DFT results

| Compound | Space group | Case | experiment | Functional | Remark | Result |
|---|---|---|---|---|---|---|
| baddeleyite-type hafnium(IV) oxide | - | -3% axial strain in the [001] direction | - | optB88-vdW | doubtful | reciprocal of the direction-averaged inverse hole effective mass 2.692 m0 |
| tetragonal CdLi2SiTe4 | I-4, tetragonal | under +6.75% shear between [100] and [001] | - | r2SCAN meta-GGA | - | reciprocal of the direction-averaged inverse hole effective mass 0.433 m0; strain energy 7.695 meV per atom; τ_shear 1.179 GPa |
| Mo2Se3Te | P3m1 | -0.75% biaxial strain in the (0001) plane | - | PBE+D3(BJ) | - | reciprocal of the direction-averaged inverse hole effective mass 1.295 m0; strain energy 1.515 meV per atom; average of the two in-plane principal stresses (tension taken as positive) -1.576 GPa |
| monoclinic Mo2W2SSe7 | Pm, monoclinic | biaxial ε_∥ = +3%, (001) plane | - | PBE+D3(BJ) | - | reciprocal of the direction-averaged inverse hole effective mass 0.720 m0; strain energy 23.44 meV per atom; average of the two in-plane principal stresses (tension taken as positive) 6.315 GPa |
| HfZrO4 | Pc | -0.8% biaxial strain in the (001) plane | - | GGA-PBEsol | - | reciprocal of the direction-averaged inverse hole effective mass 1.942 m0; strain energy 2.021 meV per atom; average of the two in-plane principal stresses (tension taken as positive) -3.336 GPa |
| monoclinic AgLi2F3 | C2/m, monoclinic | - | - | BLYP | doubtful: it relaxed to a cell whose proportions differ from the given one's by over 8% | reciprocal of the direction-averaged inverse hole effective mass 3.106 m0 |
| monoclinic AlGa3O6 | Cm, monoclinic | - | - | WC | - | reciprocal of the direction-averaged inverse hole effective mass 3.355 m0 |
| ScSb3Se2Te4 | R3m | - | - | DFT-LDA | doubtful: the gap is so narrow that the bands may be inverted | reciprocal of the direction-averaged inverse hole effective mass 0.218 m0 |
| monoclinic titanium orthosilicate (TiSiO4) | C2, monoclinic | biaxial ε_∥ = -1%, (010) plane | - | GGA-PBEsol | doubtful | reciprocal of the direction-averaged inverse hole effective mass 2.141 m0 |
| monoclinic MnCdTe2 | Cm, monoclinic | under +2.25% shear between [100] and [010] | - | vdW-DF2 | doubtful | reciprocal of the direction-averaged inverse hole effective mass 0.316 m0 |
| MgCd2ZnSe4 | I-4 | -1.2% biaxial strain in the (001) plane | - | WC | - | reciprocal of the direction-averaged inverse hole effective mass 0.260 m0 |
| monoclinic AlIn5P6 | Cm, monoclinic | - | - | PBE+D3 | - | reciprocal of the direction-averaged inverse hole effective mass 0.178 m0 |
| rhombohedral Al2Ga3Sb5 | R3m, rhombohedral | - | - | GGA-PBEsol | - | reciprocal of the direction-averaged inverse hole effective mass 0.073 m0 |
| orthorhombic Zr2CaBaO6 | Pmm2, orthorhombic | - | - | GGA-PBEsol | doubtful | reciprocal of the direction-averaged inverse hole effective mass 1.808 m0 |
| 2H-carborundum | P63mc, hexagonal | -2.25% axial strain in the [11-20] direction | unstrained SiC (phase not stated): hole mass 1 m_e | GGA-PBEsol | - | reciprocal of the direction-averaged inverse hole effective mass 0.689 m0; strain energy 8.144 meV per atom; uniaxial tensile stress (negative in compression) -11.30 GPa |
| SnGe3Se2Te2 | Pm | - | - | rev-vdW-DF2 | doubtful: the gap is so narrow that the bands may be inverted | reciprocal of the direction-averaged inverse hole effective mass 0.241 m0 |
| trigonal SnZr2Hf2S10 | P-3m1, trigonal | biaxial ε_∥ = -0.75%, (0001) plane | - | PBE+D3(BJ) | - | reciprocal of the direction-averaged inverse hole effective mass 0.698 m0; strain energy 1.415 meV per atom; average of the two in-plane principal stresses (tension taken as positive) -1.246 GPa |
| rhombohedral AlInO3 | R32, rhombohedral | - | - | r2SCAN meta-GGA | doubtful | reciprocal of the direction-averaged inverse hole effective mass 1.760 m0 |
| rhombohedral Ta2LiKO6 | R3, rhombohedral | - | - | GGA-PBEsol | doubtful | reciprocal of the direction-averaged inverse hole effective mass 1.944 m0 |
| orthorhombic CuNaH2S2 | Pccm, orthorhombic | +1% biaxial strain in (010), no Poisson relaxation | - | r2SCAN meta-GGA | doubtful | reciprocal of the direction-averaged inverse hole effective mass 1.728 m0 |
| SiGe | Cm | - | - | GGA-PBEsol | - | reciprocal of the direction-averaged inverse hole effective mass 0.143 m0 |
| rhombohedral Zn5MgO6 | R3, rhombohedral | +3% biaxial strain in (10-10), no Poisson relaxation | - | GGA-PBEsol | - | reciprocal of the direction-averaged inverse hole effective mass 0.513 m0; strain energy 18.77 meV per atom; average of the two in-plane principal stresses (tension taken as positive) 8.286 GPa |
| vacancy-ordered double perovskite Rb2TeCl6 | Fm-3m | - | - | DFT-LDA | - | reciprocal of the direction-averaged inverse hole effective mass 1.421 m0 |
| orthorhombic ZrHfSr2O6 | Pmm2, orthorhombic | lattice fixed to that of Sr2HfTiO6 | - | GGA-PBEsol | doubtful | reciprocal of the direction-averaged inverse hole effective mass 1.273 m0 |